crystal & case & functional & remark & result \\
\hline
monoclinic ZrO$_{2}$ & germanium-vacancy pair (Ge$_{\mathrm{Zr}}$–V$_{\mathrm{O}}$), q = +1, S = 1/2, 3-fold coordinated O site with a mean Zr–O distance of 2.09 Å, approximate C1 symmetry & HSE06 & this charge is never the stable one & total germanium spin population 0.48 electrons; total oxygen spin population 0.48 electrons; total zirconium spin population 0.04 electrons \\
SiH$_{4}$* → SiH$_{3}$* + H* step on Si-terminated TaSi$_{2}$(10$\bar{1}$2) at a N(CH$_{3}$)$_{2}$ precoverage of 3.9 nm⁻² & 1.53 nm² surface supercell & harmonic transition-state theory on RPBE//rev-vdW-DF2 & the surface itself rearranges; the layer rearranges into a higher form than its reference, and a lower one may exist & log10 of the reverse rate coefficient in s⁻¹ per surface site at 300 °C, for unit coverages of the reacting species 7.9 \\
amorphous indium gallium oxide with an atomic In:Ga ratio of 2:1 & In atom (bonded to 6 O at 2.12 to 2.32 Å), no defects, quench #3 & r2SCAN & such values missed their lab check, which had only other elements; a learned potential made the glass & ¹¹⁵In quadrupole coupling C_Q (eQV_zz/h) -228 MHz; asymmetry parameter of the nuclear quadrupole interaction 0.29 \\
H-terminated Ge(111) (one H per surface Ge atom) & recoil ejection of Ge from the surface, kick along the outward normal to Ge, 4 Ge-Ge bonds to the surface, 2.34 Å below the highest atom, 1.25 nm² cell at 0 K & r2SCAN molecular dynamics & this method missed its lab check on differences between elements' cohesive energies; from the kinematics of one elastic head-on hit from behind, so not a sputtering threshold & incident He ion energy E$_{i}$ at which T$_{max}$ reaches the recoil threshold 54.7 eV; incident Ne ion energy E$_{i}$ at which T$_{max}$ reaches the recoil threshold 15.9 eV; incident Ar ion energy E$_{i}$ at which T$_{max}$ reaches the recoil threshold 11.8 eV; incident Kr ion energy E$_{i}$ at which T$_{max}$ reaches the recoil threshold 10.9 eV; incident Xe ion energy E$_{i}$ at which T$_{max}$ reaches the recoil threshold 11.8 eV; critical electron-beam energy for recoil ejection 281 keV \\
4H-SiC(11$\bar{2}$0)/SiO$_{2}$ interface structure & O atom (bonded to 1 C at 1.48 Å and 1 Si at 1.70 Å with an angle of 119°; 2.6 Å from the defect's centre; 0.9 Å into the amorphous SiO2 from the interface) at an O vacancy (charge 0; 3.1 Å into the amorphous SiO2 from the interface) in a stack & HSE06 ΔSCF & atoms' shifts narrowly missed their lab check; one small model of the interface & O 1s core-level shift (CLS) referenced to the same atom in the defect-free cell -0.21 eV \\
the reaction Si2Cl6* → SiCl2SiCl3* + Cl* on Si-terminated C54-TiSi2(111) precovered with 8.8 Cl per nm² & 1.36 nm² cell & harmonic transition-state theory on r2SCAN+rVV10//rev-vdW-DF2 & the same calculation in rev-vdW-DF2 missed its lab check on clean surfaces' barriers; the surface itself rearranges; the layer rearranges into a lower form than its reference; the layer has a lower arrangement that the search missed; counts from the reactant's rearranged layer; the search may have missed a lower arrangement of the layer; may include a further rebuilding of the surface; may be too fast, as any rise to the separated fragments isn't counted & log10 k$_{f}$(200 °C) in s⁻¹ -10.5; log10 k$_{f}$(300 °C) in s⁻¹ -6.5; log10 k$_{f}$(400 °C) in s⁻¹ -3.7 \\
Sn at the Σ7 (321)[-111] symmetric tilt grain boundary in fcc Ir & substituting for Ir 0.5 Å from the boundary plane, one solute atom per 0.83 nm² & r2SCAN & this method missed its lab check & solute binding energy relative to a substitutional site in bulk Ir, negative if bound -0.42 eV \\
the reaction Ni(EtCp)* → Ni* + (EtCp)* on Ni/Si-terminated NiSi(010) (axes b < a < c) & - & RPBE//rev-vdW-DF2 & this method puts whole depositions too far uphill & ΔE of reaction with adsorbates at infinite separation -0.16 eV \\
amorphous Ga$_{2}$O$_{3}$ & Ga atom (neighbours O at 1.91, 1.91, 1.92 and 1.99 Å; H at 1.64 Å; nearest metal Ga at 2.75 Å; 1.64 Å from the defect) at an O vacancy with one H 2.6 Å away (charge -1; as H on metal; the missing O was bonded to 4 Ga; the metals nearest to the vacant site are Ga at 1.5 Å, Ga at 1.8 Å, Ga at 2.3 Å, Ga at 2.3 Å and Ga at 3.3 Å) & r2SCAN & such values missed their lab check; a learned potential made the glass; metals trap two of the electrons & gallium-71 quadrupolar coupling C_Q 11.3 MHz; asymmetry parameter of the nuclear quadrupole interaction 0.50 \\
α-GaN & iron-fluorine pair (Fe$_{\mathrm{Ga}}$–F$_{\mathrm{i}}$), charge -1, spin 5/2, about Cs symmetry, nucleus: Ga with 4 N at 1.94 to 1.96 Å, 3.2 Å from the atom with the most spin, mean of 3 alike & r2SCAN on HSE06 geometries & - & ⁶⁹Ga nuclear quadrupole coupling eQV_zz/h -2.86 MHz; spin density integrated over the atom's Voronoi cell 0.010 electrons \\
amorphous gallium zinc oxide with an atomic Ga:Zn ratio of 1:2 & Ga atom (bonded to 5 O; 3.56 Å from the defect) at interstitial H (charge -1; as a hydroxyl; nearest metals Ga at 2.3 Å, Zn at 2.4 Å, Zn at 2.6 Å, Zn at 2.7 Å and Zn at 3.0 Å) & LAK on r2SCAN geometries & such values missed their lab check; a learned potential made the glass; metals trap two of the electrons, and in HSE06 such forms are almost never as stable as charge +1; includes a lasting rearrangement of the glass & gallium-71 quadrupolar coupling C_Q -24.9 MHz \\
the aqueous cleavage of the Si-C bond of SiF3-CH=CH2 (a cluster model of a low-k film, as made or after a plasma) by HF & 3 further explicit waters, etchant at 1 mol/L, associative path & ωB97M-V/SMD//B3LYP-D4 & this method missed its lab check & gas-phase electronic contribution to ΔG‡ at 25 °C 95.4 kJ/mol; continuum solvation correction ΔΔG_solv to the free-energy barrier at 25 °C -37.8 kJ/mol; contribution of the zero-point energy change to the free energy of activation at 25 °C -1.1 kJ/mol; ΔH‡_thermal (25 °C, excl. ZPE) 0.2 kJ/mol; entropic component of the activation free energy (−TΔS, 25 °C) 49.9 kJ/mol \\